{"formula": "(10-11)-oriented Ti6Ni7 surface", "sg": "R-3m", "case": "12.1 Å slab", "xc": "r2SCAN+rVV10", "work function φ [eV]": 4.09}
{"formula": "(100)-oriented BaGa surface", "sg": "I4/mmm", "case": "11.0 Å slab", "xc": "DFT-r2SCAN", "work function φ [eV]": 3.08}
{"formula": "Ag3Ga2", "case": "(0001) film, about 11 Å thick, with Al for the outermost Ga", "xc": "DFT-r2SCAN", "remark": "doubtful: the cells may differ in a second way, such as a distortion that only some of them made, so their differences needn't come from the stated change", "work function φ [eV]": 4.46}
{"formula": "Fe6Ge2P", "sg": "P-62m", "case": "(10-10) surface, 21.8 Å film", "xc": "DFT-r2SCAN", "work function φ [eV]": 4.56}
{"formula": "HfV2SnS8", "sg": "Pm", "case": "isolated sheet, layer number N = 1", "xc": "BEEF-vdW", "work function φ [eV]": 6.33}
{"formula": "Ti3RuZn2", "case": "thin (101)-oriented layer, around 9 Å thick, {310} surface in the parent cubic setting, substitutional Zr on the outermost Ti sites", "xc": "HSE12s", "remark": "doubtful", "work function φ [eV]": 3.53}
{"formula": "AgCuAl3", "sg": "I4mm", "case": "(110) surface, 4.0 Å film", "xc": "DFT-PBEsol", "work function φ [eV]": 4.42}
{"formula": "Pd6AuZn2", "sg": "Fmmm", "case": "(010) surface, 10.9 Å film", "xc": "HSEsol", "work function φ [eV]": 4.99}